Simulation summary

Within r²SCAN, a substitutional mercury impurity at the silver site (HgAg) in NaAgC₂N₂ [R3̄m] (1-in-4 replacement) is found to have a unit-cell parameter a of 3.559 Å, a lattice parameter c of 27.42 Å and a relative change in volume per atom of -2.917 %. The (001) face of Hf₂TiC₂ [C2/m] (17.6-Å-thick slab) was studied in BEEF-vdW, where its computed electronic band gap equals 0.00 eV. Rh₂Co [P3̄m1] was studied in HSE, where its N(E) within ~0.2 eV of EF equals 0.693 states/eV per atom, its DOS spin polarization near EF equals -25.48 % and its maximum atom-resolved spin moment equals 2.178 μB. A neutral Zn vacancy (site 3 of 7) in MgZn7O8 [Cm] (32-atom cell, from the pure elements) was studied in HSE (remark: doubtful: it includes the strain energy of another functional's geometry), where its E_form equals 6.80 eV. The (112̄0) face of Cd₅S₄Se [R3̄m] (5.8-Å-thick slab) was studied in r2SCAN+D4, where its surface energy σ equals 0.98 J m-2. Within HSE, the (110) face of ZrAg₂In [P4mm] (6.8-Å-thick slab) is found to have a computed electronic band gap of 0.00 eV. A substitutional fluorine impurity at the oxygen site (FO) (next to 3 Lu) in La₂LuScO₆ [P6̄m2] (1-in-24 replacement) was studied in r2SCAN+D3(BJ)-ATM, where its net spin magnetic moment per cell equals 1 μB and its maximum atom-resolved spin moment equals 0.051 μB. V₂PdAg [C2/m] was studied in LDA, where its N(E) within ~0.4 eV of EF equals 1.149 states/eV per atom. Ti₄AuZn [P4/mmm] was studied in PET-OMat-S (machine-learned potential), where its ΔHf equals -0.28 eV per atom. Within LDA, ZrTi₂Ir₂RhIn₃ [Amm2] (remark: doubtful: the average over energy may be far from the value at the Fermi level itself, and can even change the other way) is found to have a N(E) within ~0.4 eV of EF of 0.604 states/eV per atom. A substitutional sulfur impurity at the carbon site (SC) (next to 6 Zr) in Al₄Zr₂C₅ [C2/m] (1-in-15 replacement) was studied in r2SCAN+SOC, where its N(E) within ~0.4 eV of EF equals 0.135 states/eV per atom. Within r2SCAN+SOC, the (110) face of Nb₃Au [P4/mmm] (7.1-Å-thick slab) is found to have a N(E) within ~0.2 eV of EF of 0.892 states/eV per atom. A neutral tantalum antisite on the hafnium site (TaHf) in HfTaB₄ [P6/mmm] (supercell size: 54 atoms) was studied in r²SCAN, where its N(E) within ~0.4 eV of EF equals 0.236 states/eV per atom. The (110) face of RhPtCu₄ [P4/mmm] (3.8-Å-thick slab) was studied in TM, where its work function φ equals 5.15 eV. Within optPBE-vdW, La₃IrPt [C2/m] (remark: doubtful: it includes the strain energy of another functional's geometry) is found to have a ΔHf of -0.87 eV per atom. Within GGA-PBEsol, the (11-20) surface of RbMgRhCl6 [P312] (12.5 Å film) is found to have a computed lowest direct bandgap of 0.911 eV. The (100) face of Mg₃Hg₂Se₅ [I4̄m2] (8.5-Å-thick slab) was studied in MS1, where its computed lowest direct bandgap equals 1.344 eV. Hf₂In [P2₁/m] was studied in HSE, where its V/N equals 22.0 A^3/atom. Within GGA-PBEsol, La2S3 [R-3c] is found to have an incompressibility of 58 GPa. The (10-10) surface of CaPtSn [P-62m] (12.7 Å film) was studied in HSE12s, where its N(E) within ~0.2 eV of EF equals 0.392 states/eV per atom. In₅N₃P₂ [R3m] was studied in PET-OMat-S (machine-learned potential), where its incompressibility equals 83 GPa. TiSi3C4 [Cm] was studied in GGA-PBEsol, where its harmonic average of the effective mass of holes over crystal directions equals 1.236 mₑ, its G_Hill equals 112.5 GPa, its Hill Young's modulus EH equals 284.7 GPa, its Hill-averaged Poisson ratio equals 0.266 and its longitudinal wave speed cL in a polycrystal equals 10.16 km s⁻¹. Within GGA-PBEsol, a substitutional manganese impurity at the cobalt site (MnCo) (next to 2 Co, 4 Cr and 6 Hf) in HfCrCo [Amm2] (1-in-12 replacement) is found to have a N(E) within ~0.4 eV of EF of 1.102 states/eV per atom. Within HSE, Pr₂Ag₂O₅ [C2/m] is found to have a magnetic moment of 0.39 μB per atom.